indium gallium zinc oxide (R3m), Zr dopant on an In site (Zr_In), modeled as ordered, q = +1 defects at 1E20/cm³, no phonon scattering by electrons or holes / HSE06 (partly with r2SCAN force constants) + T-matrix and Boltzmann transport (remark: the same calculation in r2SCAN missed its lab check on dopants that give free carriers; the defect's scattering is probably a little low; the change in the bonds probably reaches beyond the atoms calculated; the real, disordered material conducts heat much less well) / mean phonon relaxation rate due to defect scattering at 0.5 THz: 0.0092 ns⁻¹ / mean phonon relaxation rate due to defect scattering at 1 THz: 0.17 ns⁻¹ / mean phonon relaxation rate due to defect scattering at 2 THz: 4.7 ns⁻¹